Computed values

Q: What does PBE give for Sc2GaAlO6 in R3 (remark: doubtful: it includes the strain energy of another functional's geometry)?
A: The energy of mixing from Ga3AlO6 and Sc3AlO6 in the R3 structure is 10.43 meV/atom.